Neutral Va_O (site 1 of 3) in BaSe2O5 in C2/c (relative to the pure elements, supercell of 32 atoms) was studied in rVV10, where its formation enthalpy equals 2.11 eV.
Neutral Va_Mg (11-fold site) in Sn2Mg5 in C2/c (28-atom cell, Mg-rich growth conditions) was studied in r2SCAN+SOC (remark: doubtful: it includes the strain energy of another functional's geometry), where its formation enthalpy equals 0.18 eV.
Neutral Va_Rh (12-fold site) in Rh6MnTi5 in P2/m (relative to the pure elements, supercell of 24 atoms) was studied in MACE-MPA-0 (machine-learned potential), where its formation enthalpy equals 2.27 eV.
Within r2SCAN+SOC, neutral Va_Ta in Ru5MoW2Ta2 in P2/m (relative to the pure elements, supercell of 30 atoms) (remark: doubtful: it includes the strain energy of another functional's geometry) is found to have a formation enthalpy of 1.82 eV.